Simulation summary

Sr3Pt2Zn in Pnma; DFT (PBEsol); enthalpy of formation -0.63 eV/atom